KCuO (potassium copper oxide) in I4/mmm, tetragonal, +3% biaxial strain in the (001) plane; HSE; lattice strain Δd/d0 of the (001) planes: -1.818 %
WMoSn in I4/mmm, +1% biaxial strain in the (001) plane; r²SCAN; lattice strain Δd/d0 of the (001) planes: -0.725 %
Mg2Zn3O5 in I-4m2, -3% biaxial strain in the (001) plane; r²SCAN; lattice strain Δd/d0 of the (001) planes: 4.252 %
intermetallic Pd2PtSn in P4/mmm, tetragonal, -1.5% biaxial strain in the (001) plane; r²SCAN; lattice strain Δd/d0 of the (001) planes: 1.719 %
TaTiNb4Si4 (tantalum titanium niobium silicide) in P4/m, tetragonal, +1% biaxial strain in the (001) plane; r²SCAN; lattice strain Δd/d0 of the (001) planes: -0.791 %
AgK2SbO4 in I-4, tetragonal, +2% biaxial strain in the (001) plane; r²SCAN; lattice strain Δd/d0 of the (001) planes: -2.229 %
RuO2 (ruthenium dioxide) in P42/mnm, tetragonal, -2.25% biaxial strain in the (001) plane; r²SCAN; lattice strain Δd/d0 of the (001) planes: 1.619 %
intermetallic CdY2Ag in P4/mmm, tetragonal, +2.4% biaxial strain in the (001) plane; r²SCAN; lattice strain Δd/d0 of the (001) planes: -2.468 %
intermetallic PdPtAgGa in I4/mmm, tetragonal, -1% biaxial strain in the (001) plane; r²SCAN; lattice strain Δd/d0 of the (001) planes: 1.378 %
chalcopyrite copper gallium sulfide, -0.75% biaxial strain in the (001) plane; HSE; lattice strain Δd/d0 of the (001) planes: 0.853 %
intermetallic VNi6Bi in P4/mmm, tetragonal, -1% biaxial strain in the (001) plane; r²SCAN; lattice strain Δd/d0 of the (001) planes: 1.226 %
Mn4Al3Si (manganese aluminum silicide) in P4/mmm, tetragonal, +2.25% biaxial strain in the (001) plane; GGA-PBEsol; lattice strain Δd/d0 of the (001) planes: -3.461 %